- Si segregated at the Σ9 (221)[1-10] symmetric tilt grain boundary in fcc Ir, Ir-site substitution, d = 0.6 Å from the GB plane, GB area per solute 0.89 nm²: r²SCAN (remark: this method missed its lab check) dopant or impurity segregation energy, bulk Ir substitutional site as zero (negative if trapped) -0.44 eV